Simulation summary

trigonal IrMn$_2$Sr$_3$O$_9$ (P$\bar{3}$m1, #164) | r²SCAN+U | bare plasma frequency ω$_{pl}$ 1.79 eV | v$_F$,rms 2.20 ×10⁵ m/s | interconnect figure of merit ρλ 40.4 ×10⁻¹⁶ Ω m² | minimum unscreened plasma frequency 1.37 eV | largest intraband plasma frequency 1.97 eV | resistivity–mean free path product along the best axis 33.2 ×10⁻¹⁶ Ω m²
Au2SnAs (R-3m) | r²SCAN | bare plasma frequency ω$_{pl}$ 7.53 eV | v$_F$,rms 10.2 ×10⁵ m/s | interconnect figure of merit ρλ 9.53 ×10⁻¹⁶ Ω m² | minimum unscreened plasma frequency 6.45 eV | largest intraband plasma frequency 8.01 eV | resistivity–mean free path product along the best axis 8.68 ×10⁻¹⁶ Ω m²
tetragonal In$_3$ZnCa$_4$ (P4/mmm, #123) | r²SCAN | bare plasma frequency ω$_{pl}$ 5.50 eV | v$_F$,rms 8.26 ×10⁵ m/s | interconnect figure of merit ρλ 14.3 ×10⁻¹⁶ Ω m² | minimum unscreened plasma frequency 4.65 eV | largest intraband plasma frequency 5.87 eV | resistivity–mean free path product along the best axis 12.7 ×10⁻¹⁶ Ω m²
orthorhombic Sn$_2$Lu (Cmcm, #63) | r²SCAN | bare plasma frequency ω$_{pl}$ 5.44 eV | v$_F$,rms 8.65 ×10⁵ m/s | interconnect figure of merit ρλ 15.2 ×10⁻¹⁶ Ω m² | minimum unscreened plasma frequency 4.70 eV | largest intraband plasma frequency 6.28 eV | resistivity–mean free path product along the best axis 11.8 ×10⁻¹⁶ Ω m²